When a neutral Pd-on-Se antisite defect (PdSe) in a sheet of palladium selenite (40-atom cell) is calculated with HISS, the ionisation energy is 6.87 eV.
When the (100) face of tetragonal Sn5AgSb4 (I4/mmm) (12.0 Å film) is calculated with r²SCAN, the E_surf is 0.25 J/m^2.
We ran HSE on a neutral B vacancy in SrPd3CuB (P6/mmm) (36-atom cell) and found that its density of states within about 0.4 eV of the Fermi energy is 0.221 states/eV per atom.
We ran rMS-RPBEl on a neutral H interstitial defect (H_i) in hexagonal SnYMg14 (P-6m2) (32-atom cell, from the pure elements) (remark: doubtful: it includes the strain energy of another functional's geometry) and found that its defect formation energy is -0.20 eV.
We ran HSE on a neutral La interstitial in SrLaAg2Ge2 (P-3m1) (24-atom cell, from the pure elements) (remark: doubtful: it includes the strain energy of another functional's geometry) and found that its defect formation energy is 0.93 eV.
We ran HSE on L12 Ni3Pt and found that its density of states within about 0.2 eV of the Fermi energy is 0.429 states/eV per atom, its spin polarization near EF is -41.25 % and its largest local spin magnetic moment μ_spin is 0.943 μ_B.
We ran BEEF-vdW on Zr substituting for Hf (9-fold site) in Hf3CuGa3 (C2/m) (1 in 18) (remark: doubtful: it includes the strain energy of another functional's geometry) and found that its substitution energy is -0.25 eV.
We ran PET-MAD-S 1.6 (machine-learned potential) on monoclinic MoW8Nb2 (C2/m) and found that its enthalpy of formation is -0.02 eV/atom.
We ran SevenNet-l3i5 (machine-learned potential) on tetragonal Sc4SbTe3 (I4/mmm) and found that its frequency of the lowest Γ-point optical mode (negative values denote imaginary frequencies) is -73.91 1/cm.
We ran MGGAC on cubic Ga2CoRu (Fm-3m) and found that its density of states within about 0.2 eV of the Fermi energy is 0.290 states/eV per atom and its ⟨vF⟩ is 7.453 10⁵ m/s.
We ran TASK on the (100) surface of RaAgSF (P4/nmm) (6.4 Å film) and found that its E_vac − E_CBM is 0.89 eV.
When the (311) face of damiaoite (In2Pt) (7.7 Å film) is calculated with GGA-PBEsol, the E_surf is 1.22 J/m^2.
We ran HSE on MgGa12 (Im-3) and found that its density of states within about 0.4 eV of the Fermi energy is 0.329 states/eV per atom.
We ran r²SCAN on the neutral Sb vacancy (VSb) in rhombohedral Nb2CSb (R-3m) (28-atom cell, from the pure elements) and found that its defect formation energy is 1.90 eV.
We ran r²SCAN on the (11-20) surface of RbNaHgF6 (P312) (8.8 Å film) (remark: doubtful: the cells may differ in a second way, such as a distortion that only some of them made, so their differences needn't come from the stated change) and found that its shortest interatomic distance is 1.928 Å.
We ran HSE on a substitutional Cl impurity at the O site (ClO) in tetragonal nickel aluminum oxide (I41/amd) (1 in 16) and found that its density of states within about 0.4 eV of the Fermi energy is 0.000 states/eV per atom, its M_tot per cell is 7 μ_B and its largest local spin magnetic moment μ_spin is 1.742 μ_B.
We ran MACE-MPA-0 (machine-learned potential) on tetragonal Pd4Fe (I4/m) and found that its frequency of the lowest Γ-point optical mode (negative values denote imaginary frequencies) is 110.5 1/cm.
When trigonal CaCsSbCl6 (P312) is calculated with MACE-MPA-0 (machine-learned potential) (remark: without LO-TO splitting), the highest-frequency Γ mode without LO–TO splitting is 257 1/cm.
When the (10-10) face of hexagonal AlAu2Zr (P63/mmc) (11.5 Å film) is calculated with r²SCAN, the E_surf is 1.81 J/m^2.
When a substitutional Pb impurity at the Ba site (PbBa) (11-fold site) in triclinic Ba2PN3 (P-1) (1 in 12) is calculated with HSE, the a-axis lattice constant is 5.930 Å, the lattice parameter b is 6.253 Å, the unit-cell parameter c is 6.940 Å and the relative variation of the volume per atom is 0.261 %.
We ran HSE on a neutral Pt vacancy (site 4 of 4) in Ca2MgPt7P3 (I-4m2) (26-atom cell) and found that its density of states within about 0.4 eV of the Fermi energy is 0.313 states/eV per atom.
We ran GGA-PBEsol on Os substituting for Ru in V2Ru (I4/mmm) (1 in 9) and found that its substitution energy is -0.09 eV.
When hexagonal V3NbTa2N6 (P-6) is calculated with mBEEF, the density of states within about 0.4 eV of the Fermi energy is 0.246 states/eV per atom.
We ran HSE on the (11-20) face of trigonal KGeO6I (P312) (5.0 Å film) and found that its mean NN distance is 1.854 Å, its film thickness measured between the outermost atomic centers is 4.437 Å and its shortest interatomic distance is 1.646 Å.